DFT results

| Formula | Method | Remark | Thermochemical threshold energy at 0 K [eV] |
|---|---|---|---|
| gas-phase dissociative ionization e⁻ + BCl2(NHMe) → BCl(NHMe) + Cl⁺ + 2 e⁻ | B2GP-PLYP-D3(BJ)//ωB97X-D3(BJ) | not checked against measurements | 18.00 |
| gas-phase ion-pair formation e⁻ + HfCp(OMe)2 → Hf(OMe)2⁺ + Cp⁻ + e⁻ | PBE0-D3(BJ)//ωB97X-D3(BJ) | not checked against measurements | 8.53 |